* ordered Hf0.5Zr0.5O2 (Pc, monoclinic), yttrium substitutional on hafnium (Y_Hf), polar orthorhombic phase, Hf and Zr in alternate (001) planes, charge +1, spin 1, about C1 symmetry, nucleus: O with 2 Zr at 2.06 to 2.36 Å, 1 Hf at 2.17 Å and 1 O at 2.29 Å, 2.8 Å from the atom with the most spin: r2SCAN on HSE06 geometries (remark: a lower, rearranged state exists; the defect's images may have set the spin's place; in a test radical the isotropic part was over 25% off the all-electron value) isotropic hyperfine parameter a for ¹⁷O -32.2 MHz, ¹⁷O dipolar hyperfine coupling T (A∥ = a_iso + 2T) -31.8 MHz